First-principles data

With RPBE//r2SCAN+rVV10, we obtain for the reaction RuO4 → RuO3* + O* on bare copper(111) (0.88 nm² cell) (remark: not checked against measurements) an annealed-surface reaction energy, separated reactants to adsorbed products of -0.63 eV.

With optB88-vdW//r2SCAN+rVV10, we obtain for the reaction HfCp(NMe2)3 → Hf(C5H5)(NMe2)2* + NMe2* (HfCp(NMe2)3 = (cyclopentadienyl)tris(dimethylamido)hafnium) at a full inhibitor layer of HCOOH (bound by HCOOH → CHO2* + ½ H2; 7.6 per nm²), less one molecule per cell, on bare ruthenium(0001) (1.57 nm² cell) (remark: not checked against measurements; the inhibitors move aside, over an unknown barrier) an energy change of reaction from isolated reactants to adsorbed products of -0.86 eV.

With RPBE//rev-vdW-DF2, we obtain for C2H5* → CH3* + CH2* on Ir(111) (remark: not checked against measurements) a reaction energy at infinite separation of the adsorbed species of 0.23 eV.

Calculations on the reaction O-Ta(NMe2)4* + H → O-Ta(NMe2)3* + HNMe2 (ligand's removal by a hydrogen atom; following O-H* + Ta(NMe2)5 → O-Ta(NMe2)4* + HNMe2; the grafted Ta is bonded to one O of the surface) on silanol-terminated SiO2(101) in the α-cristobalite structure, αOH = 4.9 OH/nm² (single silanols only) (1.63 nm² cell) with r2SCAN+rVV10 (remark: not checked against measurements) yield an E_rxn at the most stable site found (separated products vs. separated reactants) of -0.91 eV.

With r2SCAN+rVV10//rev-vdW-DF2, we obtain for the reaction SiClCH3* → SiCH3* + Cl* on Si-terminated tetragonal WSi2(112) (remark: not checked against measurements) a reaction energy at infinite separation of the adsorbed species of -0.32 eV.

With RPBE//rev-vdW-DF2, we obtain for the elementary step CH3Cl* + * → CH3* + Cl* on Mo(321) (remark: not checked against measurements) a reaction energy at infinite separation of the adsorbed species of -2.73 eV.

With RPBE//rev-vdW-DF2, we obtain for SiHN(CH3)2_ads → SiN(CH3)2_ads + H_ads on silicon-terminated tetragonal MoSi2(112) (remark: not checked against measurements; the surface itself rearranges) a reaction energy at infinite separation of the adsorbed species of 0.01 eV.

Calculations on the reaction N2H4* → NH2NH* + H* on Rh(111) precovered with 4.0 Cl per nm² (1.01 nm² cell) with optB88-vdW//rev-vdW-DF2 (remark: not checked against measurements) yield a reaction energy at infinite separation of the adsorbed species of 0.09 eV.

With optB88-vdW//rev-vdW-DF2, we obtain for the reaction Co(CH2CHCH2)* → Co(CH2CHCH)* + H* on Co(0001) (remark: this method puts whole depositions too far uphill) a reaction energy at infinite separation of the adsorbed species of -0.01 eV.

Calculations on the reaction [C5H6N]* + Ru(tmm)(CO)3 → [C5H6N]Ru(tmm)(CO)2* + CO (Ru(tmm)(CO)3 = tricarbonyl(trimethylenemethane)ruthenium) at a full inhibitor layer of pyridine (bound by pyridine + H* → C5H6N*; 1.4 per nm²) on amorphous TiO2 with 4.1 OH/nm² (1.46 nm² cell) with optB88-vdW//r2SCAN+rVV10 (remark: not checked against measurements; a product has no bond to the surface, and might desorb; one patch of a glass that a learned potential made; other bonds change too; the reference layer relaxed to a lower form) yield an energy change of reaction from isolated reactants to adsorbed products of 0.85 eV and a reaction energy between isolated reactants and isolated products of 1.08 eV.

With rev-vdW-DF2, we obtain for the formation of Ta(CH3C(CH2)CH3)Cl4* and H* from Ta(CH3CH(CH2)CH3)Cl4* on the Al-terminated (110) facet of Al3Ta (remark: this method puts whole depositions too far uphill) a reaction energy at infinite separation of the adsorbed species of 0.61 eV.

With RPBE//r2SCAN+rVV10, we obtain for the reaction AlCl3 → AlCl2* + Cl* on bare tungsten(110) (1.13 nm² cell) (remark: not checked against measurements) an annealed-surface reaction energy, separated reactants to adsorbed products of -1.58 eV.